Simulation summary

DFT-LDA gives HfWS3Se (P3m1, #156) a D(E) averaged from about 0.2 eV below to about 0.2 eV above EF of 0.256 states/eV per atom. PBE+D3 gives MgAlCH (P4/mmm, #123) (-0.75% uniaxial strain along [110]) a D(E) averaged from about 0.2 eV below to about 0.2 eV above EF of 0.104 states/eV per atom, an elastic strain energy of 0.308 meV per atom and a uniaxial stress (tension positive) of -1.170 GPa. DFT (PBEsol) predicts that NiCo4Fe3 (Amm2, #38) has a D(E) averaged from about 0.2 eV below to about 0.2 eV above EF of 1.013 states/eV per atom, a spin polarisation near the Fermi level of -52.66 % and a maximum local spin moment of 2.444 μB. DFT (PBE) predicts that NiCoRuSi6 (Imm2, #44) has a D(E) averaged from about 0.2 eV below to about 0.2 eV above EF of 0.376 states/eV per atom. DFT (PBEsol) gives MoTaN2 (P3m1, #156) a D(E) averaged from about 0.2 eV below to about 0.2 eV above EF of 0.644 states/eV per atom and a mean Fermi speed of 2.872 10⁵ m/s. DFT (PBEsol) gives Co2Mo (Fd-3m, #227) (-2.4% biaxial strain in the (001) plane) a D(E) averaged from about 0.2 eV below to about 0.2 eV above EF of 1.667 states/eV per atom, a spin polarisation near the Fermi level of -14.25 %, a maximum local spin moment of 0.445 μB and a half-trace of the in-plane stress tensor (compression negative) of -12.49 GPa. r2SCAN meta-GGA predicts that In2KCP (P4mm, #99) (-2.25% biaxial strain in the (110) plane, other dimensions held) (remark: doubtful) has a D(E) averaged from about 0.2 eV below to about 0.2 eV above EF of 0.077 states/eV per atom. SCAN gives Nb2CP (P63/mmc) a D(E) averaged from about 0.2 eV below to about 0.2 eV above EF of 0.308 states/eV per atom. WC gives WLuAs3 (R-3c, #167) (at 8 GPa) a D(E) averaged from about 0.2 eV below to about 0.2 eV above EF of 0.662 states/eV per atom. r2SCAN meta-GGA gives TiTa2C3 (P-3m1) a D(E) averaged from about 0.2 eV below to about 0.2 eV above EF of 0.294 states/eV per atom. DFT (PBEsol) gives Ni3Hg2Ga (P4/mmm) a D(E) averaged from about 0.2 eV below to about 0.2 eV above EF of 0.572 states/eV per atom. DFT-LDA predicts that CoFeB2 (I-4m2, #119) (-2.25% biaxial strain in the (001) plane, other dimensions held) has a D(E) averaged from about 0.2 eV below to about 0.2 eV above EF of 0.610 states/eV per atom, a spin polarisation near the Fermi level of -39.46 % and a maximum local spin moment of 1.338 μB. DFT-LDA gives TiHfSi4 (Amm2, #38) (+1.2% uniaxial strain along [100]) a D(E) averaged from about 0.2 eV below to about 0.2 eV above EF of 0.234 states/eV per atom. LDA (VWN) predicts that Cd2SSe (P4/nmm, #129) (remark: doubtful) has a D(E) averaged from about 0.2 eV below to about 0.2 eV above EF of 0.144 states/eV per atom. rSCAN gives NbRuSr2O6 (I4/m, #87) (-1.5% biaxial strain in the (001) plane) a D(E) averaged from about 0.2 eV below to about 0.2 eV above EF of 0.283 states/eV per atom, a spin polarisation near the Fermi level of -99.70 % and a maximum local spin moment of 0.818 μB. r2SCAN meta-GGA predicts that NiFe3 (Fm-3m, #225) (at 3 GPa) has a D(E) averaged from about 0.2 eV below to about 0.2 eV above EF of 0.699 states/eV per atom, a mean Fermi speed of 3.354 10⁵ m/s, a spin polarisation near the Fermi level of -63.13 % and a maximum local spin moment of 2.920 μB.